Q: What does B3LYP-D4/C-PCM give for the second transition state in the aqueous oxidation of the Si-Si bond of Si(OH)3-SiH2PH2 (a cluster model of phosphorus-doped silicon) by HO2⁻ (3 further explicit waters, etchant at 1 mol/L, multistep oxidation; at this point: Si-O forms, Si-Si breaks, O-O breaks and H transfer)?
A: The Si-Si distance (bond to the leaving group) is 2.477 Å and the magnitude of the imaginary frequency is 466 cm-1.

Task: estimate the HSE06 on r²SCAN geometries result for an interstitial Ag in p-OSG (SiCOH), CH3/Si = 2/3 (q = 0, average of the lowest-energy sites of the cells) (remark: not checked against measurements; the glass is a bond-switching model).
Answer: solution energy (against a free Ag atom) 0.05 eV

Task: estimate the r²SCAN on HSE06 geometries result for a complex of a gallium vacancy and hafnium substituting for gallium in beta-gallium(III) oxide (C2/m) (net charge -1, spin state S = 1/2, lattice sites: Ga (4 × O, d_avg = 1.84 Å) and Ga (4 × O, d_avg = 1.84 Å), symmetry ~Cs) (remark: this charge is never the stable one).
Answer: net spin on all the Ga atoms -0.02 electrons, net spin on all the Hf atoms 0.00 electrons and net spin on all the O atoms 1.02 electrons

Task: estimate the HSE06-D3(BJ)//r²SCAN+rVV10 result for the reaction Si-H* + SiH3(NiPr2) → Si-SiH3* + HNiPr2 (ligand exchange on a hydrogen-ended surface) on dimerized Si0.5Ge0.5(100)-2×1 with one H adsorbed at each end of every dimer (surface cell area 1.22 nm²) (remark: not checked against measurements; a higher saddle may lie on the way; one random arrangement of the alloy; the by-product is still bonded).
Answer: reverse barrier (from the adsorbed products) 0.44 eV

Task: estimate the DFT (r2SCAN) result for an O atom (bonded to 2 In and 2 Ga; 2.74 Å from the defect) at an O vacancy with two H 2.1 and 4.1 Å away (charge +2; as one H on metal and a hydroxyl; the missing O was bonded to 1 In and 2 Ga; the metals nearest to the vacant site are Ga at 2.4 Å, In at 2.5 Å, Ga at 2.6 Å, In at 3.2 Å and In at 3.3 Å) in a-InGaZnO (In:Ga:Zn = 3:2:1) (remark: not checked against measurements; a learned potential made the glass; without the cell's charged background, about 0.2 eV higher per unit of positive charge; with the core hole its sign may differ).
Answer: initial-state O 1s binding-energy shift (relative to its element's mean in the defect-free film) 0.69 eV and initial-state O 1s binding-energy shift (relative to the same atom without the defect) 0.30 eV

Q: What does RPBE give for Th substituting for Ir at the Σ9 (221)[1-10] symmetric tilt grain boundary in fcc Ir (one Th atom per 0.45 nm² of boundary, pulled along its normal at 0 K with the lateral lattice held, 76-site bicrystal 5.4 Å across at its narrowest with boundaries 13 Å apart, strain counted from the clean bicrystal's length, tension positive)?
A: The normal stress (at 0% strain) is -7.9 GPa, the normal stress (at 3% strain) is 6.0 GPa and the normal stress (at 6% strain) is 14.4 GPa.

Q: What does transition-state theory on rev-vdW-DF2//r²SCAN+rVV10 give for the etch step (*N)2GeF2 + HF(g) → (*N)GeF3···*NH (HF adding across the Ge-N back bond; once the site has reacted with 1 HF; Ge in place of the reacting Si atom; the site also has a dative bond to *NH2) on β-Si3N4(0001) surface with 6.0 NH2 and 6.0 NH groups per nm² (surface unit cell of 1.50 nm²) (remark: r2SCAN+rVV10 missed its lab check on barriers)?
A: The log10 of the rate of crossing the barrier in s⁻¹ (from the gas at 1 Torr, per free site, 250 °C) is 3.3, the log10 of the rate of crossing the barrier in s⁻¹ (from the gas at 1 Torr, per free site, 600 °C) is 2.8, the log10 of the rate constant of crossing the barrier in s⁻¹ (from the adsorbed state, 25 °C) is 0.3, the log10 of the rate constant of crossing the barrier in s⁻¹ (from the adsorbed state, 250 °C) is 5.5 and the log10 of the rate constant of crossing the barrier in s⁻¹ (from the adsorbed state, 600 °C) is 8.2.

Task: estimate the PBEsol ΔSCF on r²SCAN+rVV10 geometries result for an N atom (bonded to 2 C) of intact adsorbed 1,2,4-triazole on uncovered (0001) face of cobalt (surface coverage 1.19 nm⁻²) (remark: not checked against measurements; a charge-transfer final state, so the main line may lie higher).
Answer: core-level N 1s binding-energy shift (relative to N bonded to 2 C in gaseous triazole, after adding the adsorbate-free surface's work function) -0.91 eV

Task: estimate the DFT (r2SCAN) result for an O atom (bonded to 2 In and 2 Zn; 2.84 Å from the defect) at an O vacancy holding one H (charge +1; as H on metal; the missing O was bonded to 3 In; nearest metals In at 2.1 Å, In at 2.2 Å, In at 2.5 Å, Zn at 3.1 Å and Zn at 3.1 Å) in a-InZnO (In:Zn = 2:1) (remark: not checked against measurements; a learned potential made the glass; without the cell's charged background, about 0.2 eV higher per unit of positive charge; with the core hole its sign may differ).
Answer: initial-state O 1s binding-energy shift (relative to its element's mean in the defect-free film) 0.40 eV and initial-state O 1s binding-energy shift (relative to the same atom without the defect) 0.25 eV

Task: estimate the DFT (r2SCAN) result for an O atom (bonded to 3 Ga at 1.90 to 1.93 Å) in a-InGaO (In:Ga = 1:2) (defect-free, melt-quenched sample 5) (remark: such values missed their lab check; a learned potential made the glass).
Answer: quadrupole coupling C_Q of ¹⁷O 3.82 MHz and field-gradient asymmetry η 0.76

Q: What does r²SCAN+rVV10 give for C2H6 adsorbate on a hydroxylated monoclinic HfO2(001) surface with a bridging OH coverage of 7.6 per nm² (molecular adsorption, coverage 0.95 nm⁻²)?
A: The shortest nonbonded distance from adsorbate H to surface Hf is 2.87 Å, the largest change in C-H bond length on adsorption is 0.006 Å and the largest change in C-C bond length on adsorption is -0.001 Å.

Task: estimate the rev-vdW-DF2 result for the reaction Co(iPr-dad)2* → Co(CH3CH(CH3)NCHCNCH(CH3)CH3)(iPr-dad)* + H* on Co/Si-terminated CoSi(100) precovered with 1.9 N(CH3)2 per nm² (1.56 nm² cell, iPr-dad: 1,4-diisopropyl-1,4-diazabutadiene) (remark: this method missed its lab check on clean surfaces' barriers).
Answer: activation barrier from the adsorbed reactant 0.50 eV and energy of the transition state less that on the clean surface, both relative to the gas 0.51 eV

Task: estimate the DFT (r2SCAN) result for a Si dangling bond (backed by three Si, a centre of the Pb family) with added OH near the interface of SiO2/Si0.75Ge0.25(110) interface with the Si0.75Ge0.25 strained to Si (in the Si0.75Ge0.25, 0.8 Å away from interface 2) (remark: one site in one model; the site was built around H, so may be tight; a lower structure may be missing; not checked against measurements).
Answer: passivation reaction energy (negative if exothermic) exchanging atoms with O2 molecules and H2 molecules (Fermi level at mid-gap of Si0.75Ge0.25) -3.94 eV and passivation reaction energy (negative if exothermic) from H2O, releasing 1/2 H2 (Fermi level at mid-gap of Si0.75Ge0.25) -1.46 eV

Q: What does ωB97M-V/SMD//B3LYP-D4 give for aqueous Ti-O scission with F⁻ as the etching species (TiF3-OTi(OH)3 cluster for TiO2) (3 extra explicit H2O, [etchant] = 1 M, incoming ligand coordinates to the metal first) (remark: this method missed its lab check; the metal has fewer neighbors than in many solids, so may react far more easily than its film; the metal may hold too few waters; ωB97M-V's barriers on metals are below measured ones; forms with a further bridge, which can be much lower, were left out)?
A: The Gibbs energy barrier at 25 °C (largest rise from the reactants or any minimum reached first) is 60.6 kJ/mol and the log10 of the Eyring rate per bond in s⁻¹ (25 °C, 1 mol/L of etchant) is 2.2.

Task: estimate the DFT (r2SCAN) result for the H-decorated O vacancy close to the interface of GeO2 on Ge(001) (at a depth of 0.4 Å in amorphous GeO2 from interface 1) (remark: one site in one model; one charge is only metastable; the passivant doesn't stay bonded at the defect; the same calculation in HSE06 missed its lab check).
Answer: transition level above valence band of Ge (+3/+2) -0.55 eV, transition level above valence band of Ge (+3/+1) -1.07 eV, transition level above valence band of Ge (+2/+1) -1.59 eV and transition level above valence band of Ge (0/-1) -0.04 eV

Q: What does DFT (r2SCAN) give for H interstitial in amorphous In-Zn-O (In:Zn = 1:3) (charge -1, hydroxyl O bonded to Zn at 2.00, 2.08 and 2.10 Å, next O at 2.09 Å from H) (remark: a learned potential made the glass; this method's wavenumbers just missed their lab check)?
A: The harmonic O-H stretch wavenumber is 3554 cm-1, the O-H bond length is 0.972 Å and the Bader charge of H is 0.57 e.